[r²SCAN+U shifted to the HSE06 gap] FeLaO6Te (P-31c): long-wavelength refractive index = 1.94, ion-clamped dielectric constant = 3.76, index of refraction n for 589 nm light = 1.98, static electronic birefringence = 0.051, optical anisotropy Δn (589 nm) = 0.060, Abbe number = 30
[r²SCAN shifted to the HSE06 gap+SOC] F5Fr3Na2 (I4/mmm): long-wavelength refractive index = 1.54, ion-clamped dielectric constant = 2.38, index of refraction n for 589 nm light = 1.55, static electronic birefringence = 0.006, optical anisotropy Δn (589 nm) = 0.006, Abbe number = 68
[r²SCAN shifted to the HSE06 gap] CoHfNaS3 (P21/m): long-wavelength refractive index = 3.00, ion-clamped dielectric constant = 9.02, index of refraction n for 589 nm light = 2.49, static electronic birefringence = 0.972, optical anisotropy Δn (589 nm) = 0.607, direct absorption edge (α = 1 μm⁻¹) = 1.20 eV
[r²SCAN shifted to the HSE06 gap] CaCuSSe2Tm (Cmcm): long-wavelength refractive index = 2.59, ion-clamped dielectric constant = 6.73, index of refraction n for 589 nm light = 2.79, static electronic birefringence = 0.041, optical anisotropy Δn (589 nm) = 0.047, direct absorption edge (α = 1 μm⁻¹) = 2.69 eV
[r²SCAN+U+rVV10 shifted to the HSE06 gap] CdCl6Ni2 (P-31m): long-wavelength refractive index = 1.88, ion-clamped dielectric constant = 3.54, index of refraction n for 589 nm light = 1.92, static electronic birefringence = 0.062, optical anisotropy Δn (589 nm) = 0.068, Abbe number = 34
[r²SCAN shifted to the HSE06 gap] Na2Hg(CO3)2 (R-3): long-wavelength refractive index = 1.73, ion-clamped dielectric constant = 2.98, index of refraction n for 589 nm light = 1.76, static electronic birefringence = 0.178, optical anisotropy Δn (589 nm) = 0.195, Abbe number = 29
[r²SCAN shifted to the HSE06 gap] Gd2(SO4)3 (R-3c): long-wavelength refractive index = 1.49, ion-clamped dielectric constant = 2.22, index of refraction n for 589 nm light = 1.50, static electronic birefringence = 0.003, optical anisotropy Δn (589 nm) = 0.004, Abbe number = 85
[r²SCAN+rVV10 shifted to the HSE06 gap] Rb2AgIrCl6 (Fm-3m): long-wavelength refractive index = 2.01, ion-clamped dielectric constant = 4.03, index of refraction n for 589 nm light = 2.09, direct absorption edge (α = 1 μm⁻¹) = 3.76 eV, computed excess of the optical onset over the energy gap = 1.56 eV, direct absorption edge (α = 10 μm⁻¹) = 4.12 eV
[r²SCAN shifted to the HSE06 gap] ordered MgIn0.5Al0.5F4 (C2/m): long-wavelength refractive index = 1.56, ion-clamped dielectric constant = 2.42, index of refraction n for 589 nm light = 1.59, static electronic birefringence = 0.067, optical anisotropy Δn (589 nm) = 0.087, Abbe number = 24
[r²SCAN shifted to the HSE06 gap] Ba2CaNpO6 (P21/c): long-wavelength refractive index = 1.95, ion-clamped dielectric constant = 3.80, index of refraction n for 589 nm light = 1.98, static electronic birefringence = 0.015, optical anisotropy Δn (589 nm) = 0.015, Abbe number = 38
[r²SCAN shifted to the HSE06 gap] K2Tl3PuO6 (C2/m): long-wavelength refractive index = 2.30, ion-clamped dielectric constant = 5.27, index of refraction n for 589 nm light = 2.48, static electronic birefringence = 0.071, optical anisotropy Δn (589 nm) = 0.093, direct absorption edge (α = 1 μm⁻¹) = 2.52 eV
[r²SCAN+rVV10 shifted to the HSE06 gap] Fr2S2Zn (Ibam): long-wavelength refractive index = 2.06, ion-clamped dielectric constant = 4.26, index of refraction n for 589 nm light = 2.15, static electronic birefringence = 0.074, optical anisotropy Δn (589 nm) = 0.082, Abbe number = 17
[r²SCAN+rVV10 shifted to the HSE06 gap] CaCl6ErIn (P-31c): long-wavelength refractive index = 1.79, ion-clamped dielectric constant = 3.21, index of refraction n for 589 nm light = 1.84, static electronic birefringence = 0.007, optical anisotropy Δn (589 nm) = 0.005, Abbe number = 24
[r²SCAN+U shifted to the HSE06 gap] Na2Fe(AsO4)(CO3) (P21/m): long-wavelength refractive index = 1.68, ion-clamped dielectric constant = 2.82, index of refraction n for 589 nm light = 1.72, static electronic birefringence = 0.104, optical anisotropy Δn (589 nm) = 0.117, Abbe number = 25
[r²SCAN shifted to the HSE06 gap] beryllia (F-43m): long-wavelength refractive index = 1.68, ion-clamped dielectric constant = 2.82, index of refraction n for 589 nm light = 1.69, Abbe number = 110, direct absorption edge (α = 1 μm⁻¹) = 9.52 eV, computed excess of the optical onset over the energy gap = 0.84 eV [measured: BeO (P63mc): electronic permittivity 2.95 (square of refractive index); BeO (hexagonal, P63mc): refractive index 1.719 (293 K)]
[r²SCAN shifted to the HSE06 gap+SOC] Ba3Bi2TeO9 (P-3c1): long-wavelength refractive index = 2.25, ion-clamped dielectric constant = 5.05, index of refraction n for 589 nm light = 2.40, static electronic birefringence = 0.063, optical anisotropy Δn (589 nm) = 0.074, direct absorption edge (α = 1 μm⁻¹) = 2.61 eV
[r²SCAN+rVV10 shifted to the HSE06 gap] C9H8INO2S (P-1): long-wavelength refractive index = 1.84, ion-clamped dielectric constant = 3.40, index of refraction n for 589 nm light = 1.91, static electronic birefringence = 0.454, optical anisotropy Δn (589 nm) = 0.536, Abbe number = 16
[r²SCAN shifted to the HSE06 gap] ordered Ga0.5Al0.5P (P-4m2): long-wavelength refractive index = 2.84, ion-clamped dielectric constant = 8.09, index of refraction n for 589 nm light = 3.08, static electronic birefringence = 0.004, optical anisotropy Δn (589 nm) = 0.005, direct absorption edge (α = 1 μm⁻¹) = 2.64 eV
[r²SCAN shifted to the HSE06 gap] potassium hexahydridoplatinate (Fm-3m): long-wavelength refractive index = 1.73, ion-clamped dielectric constant = 3.00, index of refraction n for 589 nm light = 1.77, Abbe number = 27, direct absorption edge (α = 1 μm⁻¹) = 5.17 eV, computed excess of the optical onset over the energy gap = 0.13 eV
[r²SCAN+U shifted to the HSE06 gap] NH4NiGa2(PO4)3·2H2O (C2/c): long-wavelength refractive index = 1.60, ion-clamped dielectric constant = 2.56, index of refraction n for 589 nm light = 1.61, static electronic birefringence = 0.036, optical anisotropy Δn (589 nm) = 0.038, Abbe number = 73
[r²SCAN shifted to the HSE06 gap] K2W(O2)4 (R-3c): long-wavelength refractive index = 1.72, ion-clamped dielectric constant = 2.97, index of refraction n for 589 nm light = 1.75, static electronic birefringence = 0.006, optical anisotropy Δn (589 nm) = 0.005, Abbe number = 38
[r²SCAN shifted to the HSE06 gap] Ca4ZrN4 (P-1): long-wavelength refractive index = 2.33, ion-clamped dielectric constant = 5.41, index of refraction n for 589 nm light = 2.49, static electronic birefringence = 0.032, optical anisotropy Δn (589 nm) = 0.048, direct absorption edge (α = 1 μm⁻¹) = 2.71 eV
[r²SCAN+rVV10 shifted to the HSE06 gap] C24H32N10NiO10 (P-1): long-wavelength refractive index = 1.76, ion-clamped dielectric constant = 3.09, index of refraction n for 589 nm light = 1.81, static electronic birefringence = 0.429, optical anisotropy Δn (589 nm) = 0.500, Abbe number = 19
[r²SCAN shifted to the HSE06 gap] Cr4Cu2MgS8 (R-3m): long-wavelength refractive index = 3.00, ion-clamped dielectric constant = 8.98, index of refraction n for 589 nm light = 3.57, static electronic birefringence = 0.008, optical anisotropy Δn (589 nm) = 0.119, direct absorption edge (α = 1 μm⁻¹) = 1.67 eV
[r²SCAN+rVV10 shifted to the HSE06 gap] NaScIn2Br6 (R3): long-wavelength refractive index = 2.07, ion-clamped dielectric constant = 4.27, index of refraction n for 589 nm light = 2.17, static electronic birefringence = 0.038, optical anisotropy Δn (589 nm) = 0.049, Abbe number = 14
[r²SCAN+rVV10 shifted to the HSE06 gap] Fr2H4Pt (I4/mmm): long-wavelength refractive index = 1.83, ion-clamped dielectric constant = 3.34, index of refraction n for 589 nm light = 1.89, static electronic birefringence = 0.002, optical anisotropy Δn (589 nm) = 0.020, Abbe number = 18
[r²SCAN shifted to the HSE06 gap] ClI2Na7O2 (I4/mmm): long-wavelength refractive index = 1.73, ion-clamped dielectric constant = 3.00, index of refraction n for 589 nm light = 1.78, static electronic birefringence = 0.001, optical anisotropy Δn (589 nm) = 0.001, Abbe number = 23
[r²SCAN shifted to the HSE06 gap] Mg2Te2O7 (Cm): long-wavelength refractive index = 1.87, ion-clamped dielectric constant = 3.49, index of refraction n for 589 nm light = 1.91, static electronic birefringence = 0.124, optical anisotropy Δn (589 nm) = 0.139, Abbe number = 32
[r²SCAN shifted to the HSE06 gap] C4I2K2N4Pt (P21/c): long-wavelength refractive index = 1.94, ion-clamped dielectric constant = 3.77, index of refraction n for 589 nm light = 2.06, static electronic birefringence = 0.401, optical anisotropy Δn (589 nm) = 0.612, direct absorption edge (α = 1 μm⁻¹) = 2.92 eV
[r²SCAN shifted to the HSE06 gap] Ce2Na3PrS6 (C2/m): long-wavelength refractive index = 2.07, ion-clamped dielectric constant = 4.29, index of refraction n for 589 nm light = 2.14, static electronic birefringence = 0.113, optical anisotropy Δn (589 nm) = 0.134, Abbe number = 20
[r²SCAN+U shifted to the HSE06 gap] MoO4VZn (C2/c): long-wavelength refractive index = 2.19, ion-clamped dielectric constant = 4.79, index of refraction n for 589 nm light = 2.30, static electronic birefringence = 0.094, optical anisotropy Δn (589 nm) = 0.146, direct absorption edge (α = 1 μm⁻¹) = 2.44 eV
[r²SCAN shifted to the HSE06 gap] EuGeLi2SSe3 (Cm): long-wavelength refractive index = 2.29, ion-clamped dielectric constant = 5.25, index of refraction n for 589 nm light = 2.52, static electronic birefringence = 0.061, optical anisotropy Δn (589 nm) = 0.090, direct absorption edge (α = 1 μm⁻¹) = 1.99 eV